compound  symmetry  case  method  remark  result
(101) surface of α-cristobalite SiO2 with a single-silanol density of 4.9 nm⁻²  -  etch step (*O)3SiBr + HF(g) → (*O)3SiF + HBr(g) (HF replacing Br), 1.63 nm² supercell  RPBE//r2SCAN+rVV10  not checked against measurements  binding energy of the reactant to the surface (negative if bound) -0.31 eV
amorphous Zn2SiO4  -  reaction Zn-O + HF → Zn-F + H-O of one molecule with one Zn-O bond, at one 2.05 Å bond picked as typical, with the attacked Zn bonded to 4 O, and the leaving O to 1 Si and 2 Zn at angles of 104° and 116° to the bond  r2SCAN+rVV10  a learned potential made the glass; other bonds change too; rough, as the saddle's unstable mode wasn't resolved  zero-point correction to ETS, with the free gas and the empty glass as reference 0.07 eV
wet-etch step in which H3PO4 in water breaks the Si-N bond of the SiCN cluster model Si(OH)3-N(CH3)SiH3  -  associative attack at 1 molar etchant, with 3 more water molecules included explicitly  LC-ωPBE-D3(BJ)/SMD//B3LYP-D4  this method missed its lab check; a structure keeps a stray imaginary mode  free energy of the second transition state (Si–N bond breaking) relative to the isolated reactants at 25 °C 12.9 kJ/mol
amorphous In-Ga-O with In:Ga = 2:1  -  O atom (bonded to 3 In; 3.30 Å from the defect) at an O vacancy (charge 0; the missing O was bonded to 1 In and 2 Ga; nearest metals Ga at 1.7 Å, Ga at 2.0 Å, In at 2.4 Å, In at 2.9 Å and Ga at 3.7 Å)  HSE06 on r2SCAN geometries  such values missed their lab check; a learned potential made the glass; it may ionize in a larger cell  C_Q (e²qQ/h) of ¹⁷O 5.28 MHz
amorphous Ga-Zn-O with Ga:Zn = 5:1  -  Ga atom (bonded to 5 O; 3.26 Å from the defect) at an O vacancy holding two H (charge 0; as two H on metals; the missing O was bonded to 3 Ga; nearest metals Ga at 1.8 Å, Ga at 2.1 Å, Ga at 2.2 Å, Ga at 3.1 Å and Zn at 3.4 Å)  HSE06 on r2SCAN geometries  such values missed their lab check; a learned potential made the glass  NQCC C_Q for Ga-71 -13.3 MHz
(011) twin-boundary diffusion of interstitial B in C54 TiSi2  -  a shortest, c longest  r2SCAN  not checked against measurements  defect segregation energy with respect to bulk TiSi2 (negative = bound) -0.09 eV
reaction IrCp(CO)2* → Ir(CO)2* + (Cp)* on Ir(211) precovered with 7.7 CO per nm²  -  1.82 nm² surface supercell  rev-vdW-DF2  the saddle has no imaginary mode on a rigid slab  TS Ir···C distance (bond cleavage) 2.63 Å; Bader charge on the adsorbate in the transition state (net) -0.09 e; ZPE correction to the forward barrier -0.02 eV
the reaction (CH3)2NNH2* → CH3N(CH2)NH2* + H* on Ru(0001) precovered with 0.6 cymene per nm²  -  1.59 nm² cell, cymene: p-cymene  rev-vdW-DF2  this method missed its lab check on clean surfaces' barriers; any barrier to entering the layer is left out  ETS relative to the gas-phase reactant -0.91 eV
V_O filled by one H in amorphous In-Si-O, In:Si = 5:1  -  site-averaged  HISS  a learned potential made the glass; not checked against measurements; some of its traps are shallow in r2SCAN, and may ionise in a larger cell; leaves out sites that trap nothing; at some sites another trap is over 1 eV lower  (+1/-1) CTL below the CBM -0.70 eV; EC − ε(+1/-1) after any downhill hop in each charge state -0.84 eV
yttrium-doped GaSb (F-43m) with a dopant concentration of 5.5×10²⁰ atoms/cm³ (3.12% of the gallium replaced)  -  neutral dopants in periodic images, cell of undoped host at r2SCAN+rVV10, 3m, no SOC  TASK on r2SCAN geometries  not checked against measurements; another form is close in energy, and other methods may prefer it  mean energy of the Y d level in the conduction band relative to the VBM 1.41 eV; Y d-band minimum in the conduction band (relative to EV) 1.13 eV; top of the Y-derived d level resonant in the conduction band, referenced to Ev 1.52 eV; occupancy of the Y d level in the conduction band 0.0 %; Y contribution to the Y d-derived level in the conduction band 31 %
the aqueous cleavage of the Si-H bond of SiH2(GeH3)-H (a cluster model of SiGe) by water (helped by H3PO4)  -  3 further explicit waters, etchant at 1 mol/L, direct path with no adduct  r2SCAN-D4/SMD//B3LYP-D4  this method missed its lab check  maximum Gibbs energy rise from the reactants or any minimum to a later transition state at 25 °C 119.4 kJ/mol; log10(k_Eyring/s⁻¹) per bond at 25 °C with 1 mol/L etchant -8.1
Y substituting for B in free-standing single-layer h-BN  -  -  rev-vdW-DF2  depends on the cell's size; not checked against measurements  formation energy for q = 0, from elemental hcp Y and α-B 2.69 eV
Os  No. 194  substitutional Co solute on the Os site at the (0001) deformation fault (I2)  r2SCAN  -  magnetic moment of Co at the site nearest the fault plane 1.41 Bohr magnetons; m_Co away from the fault (bulk-like site) 1.32 Bohr magnetons
Ag substituting for Co at the coincidence interface of Si-terminated CoSi2(111) with Ta-terminated WC-type TaN(0001)  -  substituting for Co 1.3 Å from the interface plane, one solute atom per 0.86 nm², matched at 7:12 surface cells, rotated by 10.9°, TaN strained by -2.2% and -2.2%  r2SCAN  not checked against measurements; an idealized interface, with no sites tried inside the TaN  solute segregation energy, referenced to a substitutional site in bulk CoSi2 (negative values favour segregation) -0.35 eV
β-Ga2O3  C2/m  N on O's site next to a vacancy of O, on the O site with 4 Ga neighbours at a mean 2.01 Å and the O site with 4 Ga neighbours at a mean 2.01 Å, net spin 1 μB at charge +2 and 0 μB at charge +1, in a metastable form at charge +2  r2SCAN  such barriers missed their lab check, and real ones can be far lower  classical barrier for electron capture at charge state +2 (configuration-coordinate diagram) 0.35 eV
gaseous Bi(SiH3)2  -  name: bis(silyl)bismuth  G0W0@ωB97X-D3(BJ)//ωB97X-D3(BJ)  not checked against measurements  binding energy of occupied level 1 counted down from the HOMO, degenerate levels counted once 8.1 eV; binding energy of occupied level 2 counted down from the HOMO, degenerate levels counted once 9.2 eV; binding energy of occupied level 3 counted down from the HOMO, degenerate levels counted once 9.4 eV; binding energy of occupied level 4 counted down from the HOMO, degenerate levels counted once 9.5 eV; binding energy of occupied level 5 counted down from the HOMO, degenerate levels counted once 9.7 eV; binding energy of occupied level 6 counted down from the HOMO, degenerate levels counted once 12.4 eV
3C-GaP  -  silicon-on-phosphorus substitution (Si_P), charge 0, spin 1/2, about Cs symmetry, nucleus: Ga with 1 Si at 2.36 Å and 3 P at 2.36 to 2.38 Å, 2.36 Å from the atom with the most spin  PBEsol on HSE06 geometries  probably depends on the cell's size; sensitive to the k-mesh  spin-up minus spin-down electron count in the atom's Voronoi cell 0.002 electrons
bare aluminum (111) substrate  -  band of the symmetric Si-C stretch of CH3 bonded to Si (one mode per cell) at the reacting site after the step SiMe3(NMe2) → SiMe3* + NMe2*, 1.1 nm² supercell  rev-vdW-DF2  not checked against measurements; the product may have lower forms  infrared intensity per cell for polarization perpendicular to the surface 7.9 km/mol
a-InGaZnO4 (6.9 OH/nm²)  -  band of the Ga-O stretch of OH bonded to Ga (one mode per cell) at the reacting site after the step O-H* + O-AlCl2* → (O)2AlCl* + HCl (earlier: AlCl3 monomer binds at O-H and loses Cl as HCl), 1.2 nm² supercell  r2SCAN+rVV10  not checked against measurements; one small patch, and a learned potential made the glass; other bonds also changed, which the equation doesn't show; the product may have lower forms  infrared intensity per cell for polarization perpendicular to the surface 14 km/mol
In at the bcc-Mo Σ17 (530)[001] symmetric tilt grain boundary  -  0.87 nm² per solute atom  RPBE  only its sign in r2SCAN was checked against measurements  Rice-Wang embrittlement energy per solute atom, signed negative for embrittlers and positive for cohesion enhancers, solute at its lowest-energy site on either fracture surface -1.99 eV
hydroxylated monoclinic HfO2(-111), with 2.3 terminal OH, 2.3 bridging OH and 2.3 H2O per nm²  -  surface Hf atom (bonded to 6 O, and to N of the adsorbate; 1.9 Å below the adsorbate-free surface's top heavy atom) beside intact adsorbed Hf(NMe2)4, coverage 0.76 per nm²  PBEsol ΔSCF on r2SCAN+rVV10 geometries  its lab check passed, but had no case like this; its calibration, in a metal, may not carry over; at best metastable, as a reacted form is lower; a bond of the surface opens; less sure for a transition metal in a compound  Hf 4f7/2 binding energy (referenced to the vacuum level of the adsorbate-free surface, calibrated to one measured line) 20.54 eV
amorphous In-Ga-O with In:Ga = 1:2  -  O atom (bonded to 3 Ga; 2.88 Å from the defect) at an O vacancy holding one H (charge -1; as H on metal; the missing O was bonded to 3 Ga; nearest metals Ga at 1.9 Å, Ga at 2.1 Å, Ga at 2.4 Å, Ga at 2.7 Å and Ga at 3.4 Å)  r2SCAN  such values missed their lab check; a learned potential made the glass; it may ionize in a larger cell; metals trap two of the electrons, and in HSE06 such forms are almost never as stable as charge +1  C_Q (e²qQ/h) of ¹⁷O 5.58 MHz; quadrupolar asymmetry parameter ηQ 0.08
oxidative addition reaction Pt(CH3)2(CO)2 + Si2H6 → Pt(SiH3)2(CH3)2(CO)2 in the gas phase  -  -  r2SCAN-D4//ωB97X-D3(BJ)  the same calculation in ωB97M-V missed its lab check on transition metals' reaction enthalpies  enthalpy of reaction at 298 K -9.7 kJ/mol
wurtzite ZnO  P63mc  vanadium (V, which isn't a vacancy) on Zn's site, in its lowest form at each charge  HSE06  not checked against measurements  (+2/+1) CTL above the VBM 1.41 eV; d(ET − EV)/dp, +2/+1 level -24 meV/GPa; pressure coefficient of EC − ε(+2/+1) 41 meV/GPa